crystal & case & method & remark & net Bader charge on the reacting Zn atom at the saddle point [e] & net Bader charge on the reacting F atom at the saddle point [e] & net Bader charge on the reacting Ti atom at the saddle point [e] & net Bader charge on the reacting Br atom at the saddle point [e] \\
\hline
fluorinated wurtzite ZnO(10-10), with 11.9 F per nm² & ligand transfer F* + TiBr4 → Br* + TiFBr3, which hands Br to a top Zn atom (originally bonded to 4 F and 1 O), 1.34 nm² cell & r2SCAN+rVV10 & the surface is metastable, as it has a lower form & 1.36 & -0.74 & 1.99 & -0.53 \\